{"formula": "monoclinic ZnNiAlO₄", "sg": "C2/c", "xc": "r²SCAN+U", "rms displacement at 298 K (Zn, a) [Å]": 0.068, "rms displacement at 298 K (Zn, b) [Å]": 0.067, "rms displacement at 298 K (Zn, c) [Å]": 0.067, "rms displacement at 298 K (Ni, a) [Å]": 0.053, "rms displacement at 298 K (Ni, b) [Å]": 0.052, "rms displacement at 298 K (Ni, c) [Å]": 0.056}
{"formula": "tetragonal Zn₂OSe", "sg": "I-42d", "xc": "DFT-r2SCAN", "rms displacement at 298 K (Zn, c) [Å]": 0.096, "rms displacement at 298 K (Zn, perpendicular to c) [Å]": 0.099, "rms displacement at 298 K (O, c) [Å]": 0.084, "rms displacement at 298 K (O, perpendicular to c) [Å]": 0.086, "rms displacement at 298 K (Se, c) [Å]": 0.090, "rms displacement at 298 K (Se, perpendicular to c) [Å]": 0.088}
{"formula": "monoclinic Sr₂ZnAsN", "sg": "P2₁/m", "xc": "DFT-r2SCAN", "rms displacement at 298 K (Sr, a) [Å]": 0.096, "rms displacement at 298 K (Sr, b) [Å]": 0.091, "rms displacement at 298 K (Sr, c) [Å]": 0.091, "rms displacement at 298 K (Zn, a) [Å]": 0.084, "rms displacement at 298 K (Zn, b) [Å]": 0.094, "rms displacement at 298 K (Zn, c) [Å]": 0.103}
{"formula": "trigonal NaMnCrF₆", "sg": "P321", "xc": "r²SCAN+U", "rms displacement at 298 K (Na, c) [Å]": 0.112, "rms displacement at 298 K (Na, perpendicular to c) [Å]": 0.119, "rms displacement at 298 K (Mn, c) [Å]": 0.108, "rms displacement at 298 K (Mn, perpendicular to c) [Å]": 0.096, "rms displacement at 298 K (Cr, c) [Å]": 0.103, "rms displacement at 298 K (Cr, perpendicular to c) [Å]": 0.089}
{"formula": "monoclinic NiFeS₄", "sg": "P2₁/c", "xc": "DFT-r2SCAN", "rms displacement at 298 K (S, a) [Å]": 0.062, "rms displacement at 298 K (S, b) [Å]": 0.062, "rms displacement at 298 K (S, c) [Å]": 0.062}
{"formula": "monoclinic Ba₃LaS₄", "sg": "P2/c", "xc": "r²SCAN+rVV10", "rms displacement at 298 K (Ba, a) [Å]": 0.097, "rms displacement at 298 K (Ba, b) [Å]": 0.095, "rms displacement at 298 K (Ba, c) [Å]": 0.098, "rms displacement at 298 K (La, a) [Å]": 0.092, "rms displacement at 298 K (La, b) [Å]": 0.089, "rms displacement at 298 K (La, c) [Å]": 0.091}
{"formula": "tetragonal Hf₂FePtBi₂", "sg": "I-42d", "xc": "DFT-r2SCAN", "rms displacement at 298 K (Hf, c) [Å]": 0.068, "rms displacement at 298 K (Hf, perpendicular to c) [Å]": 0.068, "rms displacement at 298 K (Fe, c) [Å]": 0.067, "rms displacement at 298 K (Fe, perpendicular to c) [Å]": 0.069, "rms displacement at 298 K (Pt, c) [Å]": 0.068, "rms displacement at 298 K (Pt, perpendicular to c) [Å]": 0.066}
{"formula": "CaZn(CO3)2", "sg": "R-3", "xc": "DFT-r2SCAN", "rms displacement at 298 K (O, c) [Å]": 0.116, "rms displacement at 298 K (O, perpendicular to c) [Å]": 0.093}
{"formula": "bilayer ruthenate Ca₃Ru₂O₇", "xc": "DFT-r2SCAN", "rms displacement at 298 K (O, a) [Å]": 0.084, "rms displacement at 298 K (O, b) [Å]": 0.084, "rms displacement at 298 K (O, c) [Å]": 0.084}
{"formula": "orthorhombic Rb₄Mg₃H₁₀", "sg": "Cmce", "xc": "DFT-r2SCAN", "rms displacement at 298 K (H, a) [Å]": 0.181, "rms displacement at 298 K (H, b) [Å]": 0.178, "rms displacement at 298 K (H, c) [Å]": 0.189}
{"formula": "beta-HfB₂O₅", "xc": "DFT-r2SCAN", "rms displacement at 298 K (Hf, a) [Å]": 0.051, "rms displacement at 298 K (Hf, b) [Å]": 0.048, "rms displacement at 298 K (Hf, c) [Å]": 0.048, "rms displacement at 298 K (B, a) [Å]": 0.057, "rms displacement at 298 K (B, b) [Å]": 0.056, "rms displacement at 298 K (B, c) [Å]": 0.056}
{"formula": "trigonal GaSiTe₃", "sg": "P-31m", "xc": "r²SCAN+rVV10", "rms displacement at 298 K (Ga, c) [Å]": 0.191, "rms displacement at 298 K (Ga, perpendicular to c) [Å]": 0.124, "rms displacement at 298 K (Si, c) [Å]": 0.160, "rms displacement at 298 K (Si, perpendicular to c) [Å]": 0.098, "rms displacement at 298 K (Te, c) [Å]": 0.161, "rms displacement at 298 K (Te, perpendicular to c) [Å]": 0.108}